First-principles data

NiAl(110) with 4.3 Br per nm² on its terrace, etch step *NiBr + *Br → NiBr2(g) (the Ni is an adatom, and takes Br from the terrace), 0.92 nm² cell | r2SCAN+rVV10 (remark: not checked against measurements) | E_rxn to the adsorbed product (lowest-energy configuration found) -0.24 eV
hydroxylated monoclinic HfO2(-111), with 2.3 terminal OH and 2.3 bridging OH per nm², N atom (bonded to 2 C and W, and to Hf of the surface; one of 2 alike) of intact adsorbed W(NtBu)2(NMe2)2, coverage 0.57 per nm² | r2SCAN+rVV10 (remark: at best metastable, as a reacted form is lower) | d_min(N–C) 1.47 angstrom | distance from N to its farthest bonded C neighbor 1.48 angstrom | d(N–W) 2.15 angstrom | adsorbate–substrate bond distance d(N–Hf) 2.41 angstrom | vertical position with respect to the top non-H surface atom prior to adsorption 0.7 angstrom
interstitial hydrogen in amorphous indium magnesium oxide (In:Mg = 5:1), model 1 (145 atoms/cell) | DFT (r2SCAN) (remark: a learned potential made the glass; not checked against measurements; the RPA puts such levels lower in energy; the trap may ionise in a larger cell) | CTL (+1/-1) depth from the CBM, most stable site at each charge -1.08 eV
β-Ga2O3 [C2/m, No. 12], substitutional C on the O site (C_O), O(3-fold) site, two fourfold-coordinated Ga neighbours, -1 charge state, 1 unpaired spin(s), no phonon scattering by free carriers, 1×10^20 defects per cm³, orientation-averaged | PBEsol (partly with r2SCAN force constants) + T-matrix and Boltzmann transport (remark: the same calculation in r2SCAN missed its lab check on dopants that give free carriers; the defect's scattering is probably a little low; leaves out scattering by the defect's spin or reorientation) | phonon thermal conductivity at room temperature with defect-induced force-constant changes but no mass difference 16.0 W/m-K
nitrogen interstitial at the coincident-site interface joining IrAl(110) to the O-terminated α-quartz-type SiO2(0001) face, 1.27 nm² of interface per solute atom, surface cell ratio 10:6, relative rotation 0°, residual SiO2 strain 1.4% / -0.6% | DFT (r2SCAN) (remark: this method missed its lab check; an idealized interface, with no sites tried inside the SiO2; the partner has distorted; the host has moments that may be an artifact; the conductor would break within itself first; the fracture surfaces are metastable; the bare oxygen-rich face may have a lower form) | change in ideal work of separation per segregant atom, Rice-Wang thermodynamic model, segregant on the IrAl fracture surface (negative if embrittling) -0.82 eV | shift in the work of separation per unit interface area due to segregation, for cleavage leaving the solute on IrAl -0.10 J m-2
β-Si3N4 [P63/m], Al on Si's site, neutral, 1 unpaired electron | DFT (r2SCAN) | Al–N distance to the 3 nearest N neighbors 1.82 angstrom | Al–N distance (4th nearest N atom) 1.88 angstrom
TaN [P-62m, No. 189], vacancy-mediated migration of Au, substitutional on the Ta site, paired with V_Ta | PBEsol on r2SCAN geometries (remark: not checked against measurements; may not be converged with the cell's size) | Eb(solute–vacancy), with Eb > 0 for attraction 0.37 eV
HfO2/SiO2 on Si(001), Si atom (bonded to 4 Si at 2.36 to 2.38 Å; 5.6 Å from the defect's centre; 1.7 Å into the Si from the Si/SiO2 interface at the channel's upper face) at interstitial H (charge 0; spin moment 1 μB; 1.4 Å into the amorphous SiO2 from the Si/SiO2 interface at the channel's upper face) in a stack | r2SCAN ΔSCF on HSE06 geometries (remark: atoms' shifts narrowly missed their lab check; one small model of the interface; the mean of any spin-split line; the frozen core made Si's shifts 12% too large in test molecules) | Si 2p core-level shift relative to the mean binding energy inside defect-free Si -0.08 eV
α-cristobalite SiO2(101) surface with 4.9 single silanol groups per nm², C atom (in C9H17N2O3Ti; bonded to H, O and 2 C; one of 2 alike) of the adsorbed product of the step O-Ti(C5H5)(NMe2)2* + O3 → O-Ti(NMe2)2(C5H5O3)* (earlier: TiCp(NMe2)3 binds at O-H and loses NMe2 as HNMe2), adsorbate coverage of 0.61 per nm² | PBEsol ΔSCF on r2SCAN+rVV10 geometries (remark: not checked against measurements; the product may have lower forms) | core-level C 1s binding-energy shift (relative to C bonded to H, 2 C and Ti in gaseous TiCp(NMe2)3) 2.18 eV
amorphous In-Ga-Zn oxide (In:Ga:Zn = 2:1:2), Zn atom (bonded to 4 O; 3.59 Å from the defect) at an O vacancy with one H 2.9 Å away (charge -1; as H on metal; the missing O was bonded to 2 Ga and 1 Zn; the metals nearest to the vacant site are In at 2.1 Å, In at 2.1 Å, Zn at 2.2 Å, Zn at 3.3 Å and Ga at 3.4 Å) | LAK on r2SCAN geometries (remark: such values missed their lab check; a learned potential made the glass; it may ionize in a larger cell; metals trap two of the electrons, and in HSE06 such forms are almost never as stable as charge +1; includes a lasting rearrangement of the glass) | C_Q(⁶⁷Zn) 16.4 MHz
antipolar o-ZrO2 (001) film (Pbca, freestanding, 6 cation layers thick), indexed with a = 10.1 Å, b = 5.3 Å, c = 5.1 Å, no adsorbates, Y-doped in the first cation layer, 2 Y on Zr sites and 1 O vacancy per 53 Å² cell | PBEsol on r2SCAN+rVV10 geometries (remark: the same calculation in r2SCAN+rVV10 missed its lab check; includes a lasting rearrangement of the host; the doped film is only metastable with the dopants in the middle; includes a rearrangement of a face with the dopants in the middle) | energy of segregation from the film centre (negative if exothermic) -0.505 eV per Y
SiH3CH3* on Si-terminated Mo3Si(110) precovered with 17.7 Si*/nm², slab cell with a surface area of 1.35 nm² | optB88-vdW//rev-vdW-DF2 (remark: the same calculation in rev-vdW-DF2 missed its lab check on clean surfaces; the search may have missed a lower arrangement of the layer) | E_ads (negative if bound) -0.50 eV
cleavage of SiH4* into SiH3* and H* on the (100) face of Co/Si-terminated CoSi predosed with 3.2 Me-amd per square nanometre, 1.56 nm² cell, Me-amd: N,N'-dimethylacetamidinate | harmonic transition-state theory on optB88-vdW//rev-vdW-DF2 (remark: the same calculation in rev-vdW-DF2 missed its lab check on clean surfaces' barriers; the layer rearranges into a lower form than its reference; the layer has a lower arrangement that the search missed) | log₁₀(k_−1/s⁻¹), reverse step, per site with θ = 1 for each reacting adsorbate, T = 300 °C 7.2
second intermediate in the aqueous oxidation of the Ge-Ge bond of GeH(OH)2-GeH3 (a cluster model of germanium) by H2O2 with HF, 3 further explicit waters, etchant at 1 mol/L, its parts already together, multistep oxidation; at this point: adduct | ωB97M-V/SMD//B3LYP-D4 | Wiberg bond index of the Ge–Ge bond to the leaving group 0.86 | charge of the central Ge in Knizia's intrinsic atomic orbital scheme 1.08 e | IAO charge q(Ge) of the leaving atom 0.20 e | Wiberg bond index of the newly formed Ge–F bond 0.41
Ge [Fd-3m, No. 227], ordered alloy with Sn substituting for 1 of 16 Ge atoms, neutral Ge15Sn supercell, space group R3m, uniaxial tension along [111], all other stress components relaxed | DFT (r2SCAN) | transverse strain along [1-10] at 15% tensile strain -1.3 % | transverse strain along [1-10] at 17.5% tensile strain -1.5 % | transverse strain along [1-10] at 20% tensile strain -1.7 %
tetragonal SrTiO3 [I4/mcm], Co on Ti's site, charge +1, spin 1, about C1 symmetry, nucleus: O with 1 Co at 1.75 Å, 1 Ti at 2.27 Å and 4 Sr at 2.66 to 2.83 Å, 1.75 Å from the atom with the most spin | DD-PBE0 on HSE06 geometries (remark: a lower, rearranged state exists; some of the distortion may be the host's own) | Fermi contact hyperfine coupling a_iso of ¹⁷O -12.1 MHz | ¹⁷O dipolar hyperfine coupling T (A∥ = a_iso + 2T) 15.0 MHz | ¹⁷O NQCC -4.71 MHz | site spin magnetisation (Voronoi-cell integration) 0.320 electrons
the aqueous cleavage of the Zn-O bond of Zn(OH)(H2O)2-OIn(OH)2(H2O) (a cluster model of an oxide of In, Ga, Zn or Sn, such as IGZO or ITO) by acid hydrolysis with H3O⁺, 3 further explicit waters, etchant at 1 mol/L, hydrolysis | r2SCAN-D4/SMD//B3LYP-D4 (remark: this method missed its lab check; the metal has fewer neighbors than in many solids, so may react far more easily than its film; the metal may hold too few waters; ωB97M-V's barriers on metals are below measured ones; forms with a further bridge, which can be much lower, were left out) | maximum Gibbs energy rise from the reactants or any minimum to a later transition state at 25 °C 22.0 kJ mol⁻¹ | decadic logarithm of the Eyring–Polanyi rate per bond in s⁻¹ at 25 °C with etchant at 1 mol dm⁻³ 8.9
gas-phase reaction MoCl5(py) + e⁻ → MoCl4(py)⁻ + Cl, py: pyridine | ωB97M-V//ωB97X-D3(BJ) (remark: not checked against measurements; far from the other functionals) | thermodynamic threshold (T = 0 K) -1.08 eV
Bi6/MoS2 monolayer, freestanding, with 1 in 16 top S atoms vacant, adsorbed without reacting with the surface | DFT (PBEsol) (remark: the same calculation in r2SCAN+rVV10 missed its lab check; only one of the forms has an atom in the vacancy; the flat form isn't level) | flat-lying to heaped or upright conversion energy -3.59 eV
Si2N2O glass, reaction Si-O + H2S → Si-SH + H-O of one molecule with one Si-O bond, product state for one representative 1.64 Å bond, attacked Si coordinated to 1 O and 3 N, leaving O coordinated to 2 Si at 133° to that bond | r2SCAN+rVV10 (remark: a learned potential made the glass; the attacked bond doesn't fully break) | Bader atomic charge Q of the attacked silicon centre 3.04 e | Bader charge of the leaving oxygen -1.52 e | q_Bader(S of the molecule) -0.66 e | Bader charge on the transferred H atom 0.66 e
the fifth transition state in the aqueous cleavage of the Si-O bond of SiF3-OAl(OH)3⁻ (a cluster model of a silicate of Al) by H3PO4, 3 further explicit waters, etchant at 1 mol/L, associative path; at this point: Si-O breaks | ωB97M-V/SMD//B3LYP-D4 | Wiberg bond index (WBI) for the Si-O bond to the departing group 0.12 | charge of the central Si in Knizia's intrinsic atomic orbital scheme 1.98 e | IAO charge q(O) of the leaving atom -0.88 e
Mo2C [Pbcn], Zn on Mo's site | optB86b-vdW on r2SCAN geometries (remark: not checked against measurements) | solution energy of Zn relative to bulk Zn and bulk Mo 1.67 eV
the reaction Al(EtCp)Cl2* → AlCl2* + (EtCp)* on Al/Co-terminated CoAl(110) | harmonic transition-state theory on optB88-vdW//rev-vdW-DF2 (remark: the same calculation in rev-vdW-DF2 missed its lab check on barriers; an adsorbate's ring lies on the surface, and has nearly left its metal; the program warned about an electronic state) | log10 of the forward rate coefficient in s⁻¹ at 200 °C 7.6 | log10 of the forward rate coefficient in s⁻¹ at 300 °C 8.6 | log10 of the forward rate coefficient in s⁻¹ at 400 °C 9.4
Li/Al co-substituted wurtzite ZnO with cation-site fractions of 16.7% Li and 16.7% Al, σ = 0, Zn32Li8Al8O48 SQS (one configuration), homogeneous P reversal, wurtzite → h-BN-like → inverted wurtzite | r2SCAN+rVV10 | cell volume per cation at the saddle point 21.48 Å³ | c/a (TS) 1.311 | calculated band gap Eg (at the transition state) 1.47 eV